Simulation summary

Calculations on Sn substituting for In in In2GaAlO6 (P-6m2) (1 in 6) with MACE-MPA-0 (machine-learned potential) yield a substitution energy of 0.33 eV. Calculations on a neutral Se vacancy in a sheet of GaSe (32-atom cell, Se-rich) with MACE-MPA-0 (machine-learned potential) yield a formation energy of 2.29 eV.